Within r2SCAN, Al<sub>3</sub>Hf<sub>3</sub>C<sub>5</sub> [P6<sub>3</sub>/mmc, #194] (+2% isotropic strain within the (0001) plane) is found to have a N(E) within ~0.4 eV of E<sub>F</sub> of 0.080 states/eV per atom, a strain energy of 15.06 meV atom⁻¹ and a direction-averaged in-plane stress σ<sub>ip</sub> (positive for tension) of 9.799 GPa.
Within PBEsol, MoNbTi<sub>2</sub>S<sub>8</sub> [C2/m, #12] (+1% isotropic strain within the (100) plane) is found to have a N(E) within ~0.4 eV of E<sub>F</sub> of 0.480 states/eV per atom, a strain energy of 0.923 meV atom⁻¹ and a direction-averaged in-plane stress σ<sub>ip</sub> (positive for tension) of 1.020 GPa.